r²SCAN+rVV10 run on ZrSSe, nanosheet, bilayer, parallel stacking, S over Zr finished: bilayer binding energy = 0.242 J/m2